Calculated properties

crystal  case  method  remark  log10 θ_mol,eq (fractional, non-reactive) at 250 °C
amorphous HfO2 with 6.7 OH per nm²  (cyclopentadienyl)tris(dimethylamido)hafnium adsorbed on a full inhibitor layer of octylphosphonic acid (bound by OctPO3H2 + OH* → PC8H17O3* + H* + H2O; 5.0 per nm²), 1.19 nm² cell, gas at 10 Pa  transition-state theory on HSE06-D3(BJ)//r2SCAN+rVV10  not checked against measurements; one patch of a glass that a learned potential made; the reference layer relaxed to a lower form; with estimated vibrations  -10.2